| Compound | Case | Theory | Remark | Result |
|---|---|---|---|---|
| zinc oxide ZnO | Rh-for-Zn substitution, charge +2, spin 1/2, about Cs symmetry, nucleus: O with 1 Rh at 1.89 Å and 3 Zn at 2.06 to 2.11 Å, 1.89 Å from the atom with the most spin | DD-PBE0 on HSE06 geometries | - | ¹⁷O A_iso -7.86 MHz; anisotropic ¹⁷O hyperfine coupling constant b (A∥ = a + 2b) -15.3 MHz; nuclear quadrupole coupling constant of ¹⁷O -8.20 MHz; ∫(ρ↑ − ρ↓) dV over the atom's Voronoi cell 0.076 electrons |
| hydroxylated α-Al2O3(0001), with 15.3 bridging OH per nm² | band of the Al-O stretch of OH bonded to two Al (mixed with the symmetric Mo-F stretch of F bonded to Mo; 3 modes per cell) at the reacting site after the step O-H* + MoF6 → O-MoF5* + HF, 1.4 nm² cell | DFT-PBEsol | not checked against measurements; the product may have lower forms; less sure, as it couples to atoms that were held; rough, from few k-points | per-cell infrared absorption intensity summed over x and y in the surface plane 450 km/mol |
| Ni at the Ru(0001)/Ta-terminated WC-type TaN(0001) coincidence interface | most stable site, one solute atom per 1.01 nm², matched at 16:13 surface cells, rotated by 13.9°, TaN strained by 2.2% and 2.2% | DFT (r2SCAN) | an idealized interface, with no sites tried inside the TaN | shortest Ni-Ta distance from the solute 2.45 Å; shortest Ni-Ru distance from the solute 2.50 Å; net Bader charge of the Ni solute -0.23 e; Hirshfeld-projected local moment on the Ni impurity atom 0.00 μB; Voronoi cell volume of the Ni solute 13.2 Å3 |
| non-crystalline In–Ga–Zn oxide with [In]:[Ga]:[Zn] = 10:1:1 | O atom (bonded to 3 In and 1 Zn; 3.60 Å from the defect) at an O vacancy (charge 0; the missing O was bonded to 2 Ga and 1 Zn; nearest metals Ga at 1.5 Å, Ga at 1.7 Å, Zn at 2.1 Å, Ga at 3.2 Å and In at 3.5 Å) | LAK on r²SCAN geometries | such values missed their lab check; a learned potential made the glass; it may ionize in a larger cell | nuclear quadrupole coupling constant C_Q of ¹⁷O -1.34 MHz |
| reaction Hf(NH2)CpCl* → HfCp(NH)Cl* + H* on Hf/N-terminated HfN(100) | - | RPBE//rev-vdW-DF2 | the barrier may be too low, as DFT didn't follow the whole path | barrier height from the adsorbed reactant to the transition state 0.87 eV |
| free-OH-terminated a-SiO2, reconstructed, then dosed with HF at 5.5 nm⁻² | recoil ejection of HF from the surface, kick along the outward normal to the group HF as a whole, which has no covalent bonds to the surface and whose F lies 2.78 Å below the highest atom, 1.45 nm² cell at 0 K, one trajectory after a recoil of 1.144 eV | r²SCAN molecular dynamics | may be off, as the trajectory didn't conserve energy well; a learned potential made the glass | mag. moment on the HF (atomic spheres, 16.3 fs) 0.00 μB; mag. moment on the HF (atomic spheres, 32.8 fs) 0.00 μB; mag. moment on the HF (atomic spheres, 49.3 fs) 0.00 μB; mag. moment on the HF (atomic spheres, 68.8 fs) 0.00 μB; mag. moment on the HF (atomic spheres, 88.3 fs) 0.00 μB; mag. moment on the HF (atomic spheres, 109.3 fs) 0.00 μB |
| SiH4 adsorbed on silicon-terminated Mo3Si(110) after deposition of 17.7 at./nm² of silicon | 1.35 nm² cell | r²SCAN+rVV10//rev-vdW-DF2 | the same calculation in rev-vdW-DF2 missed its lab check on clean surfaces; the search may have missed a lower arrangement of the layer; it binds differently on the clean surface | weakening of adsorption relative to the clean surface (positive if weaker) 1.20 eV |
| amorphous oxide of In and Zn in the atomic ratio 2:1 | O atom (bonded to 3 In; 3.09 Å from the defect) at interstitial H (charge +1; as a hydroxyl; nearest metals In at 2.6 Å, In at 2.6 Å, In at 2.9 Å, In at 3.4 Å and In at 3.5 Å) | DFT (r2SCAN) | such values missed their lab check; a learned potential made the glass; the sign means little, as η is near 1 | nuclear quadrupole coupling constant C_Q of ¹⁷O -1.92 MHz; EFG asymmetry parameter η 0.95 |